{"formula": "Sn3WO6", "sg": "R-3", "xc": "r2SCAN meta-GGA", "bulk modulus B [GPa]": 68}
{"formula": "rhombohedral Sc3Ti5N8", "sg": "R-3m", "xc": "r2SCAN meta-GGA", "bulk modulus B [GPa]": 264}